DFT results

orthorhombic HgCd₇Se₆Te₂ (space group Amm2, No. 38) / DFT-PBEsol / lattice constant a: 4.384 Å / lattice constant b: 17.52 Å / lattice constant c: 12.34 Å
trigonal Zn₃Cd₃S₅Se (space group P3m1, No. 156), P_S defect (site 3 of 5), 1 out of 15 / DFT-PBEsol / lattice constant a: 3.967 Å / lattice constant c: 19.78 Å / mean distance from the doped site to its 4 nearest neighbours: 2.465 Å / change in volume per atom: -0.082 %
ilmenite-type cadmium metastannate / DFT-PBEsol / lattice constant a: 5.493 Å / lattice constant c: 14.99 Å / density: 7.098 g/cm³ / mean distance to the nearest neighbour: 2.095 Å / mean distance from Sn to its 6 nearest neighbours: 2.092 Å; vs observed: a = 5.453, c = 14.96 Å (ilmenite, 298 K); CdSnO3 (perovskite type, Pnma): density = 7.615 g/cm³ (X-ray cell volume)
tetragonal rubidium tetrachloropalladate (space group P4/mmm, No. 123) / DFT-PBEsol / lattice constant a: 7.156 Å / lattice constant c: 4.327 Å / density: 3.141 g/cm³ / mean distance to the nearest neighbour: 2.592 Å / mean distance from Pd to its 4 nearest neighbours: 2.294 Å; vs observed: a = 7.228, c = 4.34 Å (tetragonal)
hexagonal TaHfN₂ (space group P6̄m2, No. 187) / DFT-PBE / lattice constant a: 3.043 Å / lattice constant c: 5.573 Å / density: 14.40 g/cm³ / mean distance to the nearest neighbour: 2.228 Å / shortest distance between two atoms: 2.214 Å
hexagonal ScCsCl₃ (space group P6₃/mmc, No. 194) / DFT-PBE / lattice constant a: 7.645 Å / lattice constant c: 5.995 Å; vs observed: a = 7.35, c = 6.045 Å (2H hexagonal perovskite (CsNiCl3 type))
chalcopyrite copper gallium diselenide, Ni_Cu defect, 1 out of 8 / DFT-PBEsol / lattice constant a: 5.566 Å / lattice constant c: 11.07 Å / mean distance from the doped site to its 4 nearest neighbours: 2.321 Å / change in volume per atom: -0.385 %
L11 CuNi (space group R3̄m, No. 166) / DFT (LDA) / lattice constant a: 2.446 Å / lattice constant c: 12.07 Å / density: 9.743 g/cm³ / mean distance to the nearest neighbour: 2.446 Å / shortest distance between two atoms: 2.446 Å